Computed values

Formula, System, Functional, Rh 4d share of the extra electron's orbital in the rearranged anion [%], C 2p share of the extra electron's orbital in the rearranged anion [%], Root-mean-square radius of the extra electron's orbital in the rearranged anion [Å]
gaseous RhCp(vtms), name: (cyclopentadienyl)(vinyltrimethylsilane)rhodium, ωB97M-V//ωB97X-D3(BJ), 58, 34, 1.8